Crystal, Symmetry, System, Method, Remark, Result
tetragonal ordered Rb1.5K0.5Po, P-4m2, -, r²SCAN, -, "relative permittivity εr (electronic contribution, averaged over directions) 3.516; mean long-wavelength refractive index 1.875"
LiNbO3-type zinc metatitanate, -, under biaxial strain of -3% in the (0001) plane, LDA, -, E_strained − E_unstrained 23.57 meV atom⁻¹; average in-plane stress (σxx + σyy)/2 (tensile > 0) -12.54 GPa
cubic CuBC4N4 (copper(I) tetracyanoborate), P-43m, "biaxially strained by -2.4% in the (001) plane, cell otherwise fixed", r2SCAN+D4, -, "relative permittivity εr (electronic contribution, averaged over directions) 3.253; mean long-wavelength refractive index 1.804; birefringence (ne − no) 0.018"
trigonal K2PbCl6 (potassium hexachloroplumbate), P-3m1, -, mBEEF, -, E_f -1.5 eV per atom
orthorhombic Ba6CdIn3Na2, Immm, -, PBEsol, -, average DOS within approximately ±0.4 eV of the Fermi level 0.915 states/eV per atom; enthalpy of mixing ΔH_mix from the Fm-3m end members Ba2CdIn and Ba2NaIn -8.295 meV atom⁻¹
Sc3CoIrSn, I4/mmm, -, PBEsol, -, average DOS within approximately ±0.4 eV of the Fermi level 0.544 states/eV per atom; degree of spin polarisation around EF 7.62 %; GH 45.49 GPa; Hill-averaged Young's modulus 119.0 GPa; maximum zone-centre phonon frequency ω_max of the modelled cell 298.2 cm-1; maximum spin magnetic moment on a single atom 0.445 Bohr magnetons
Ag4I3Cl, Pm-3m, -, r²SCAN, -, harmonic average of the effective mass of holes over crystal directions 0.418 m_e; maximum zone-centre phonon frequency ω_max of the modelled cell 116.1 cm-1
CsRb3C4N4, Fmm2, -, PBEsol, doubtful, harmonic average of the effective mass of holes over crystal directions 2.478 m_e
tetragonal Hf5Hg, P4/mmm, -, MACE-MPA-0 (machine-learned potential), without LO-TO splitting, top zone-centre optical mode 121 cm-1
tetragonal MnRb2S4Sn, I-42m, -, N12, -, maximum spin magnetic moment on a single atom 4.134 Bohr magnetons
tetragonal GaHf3Ni2, P4/mmm, -, PBEsol+DMFT, -, maximum PM-phase persistent d-shell moment 0.073 Bohr magnetons; highest instantaneous on-site magnetic moment of the d electrons 1.046 Bohr magnetons; mass enhancement factor 1.110
hexagonal OsRe7, P-6m2, -, PET-OMAD-S (machine-learned potential), -, K0 337 GPa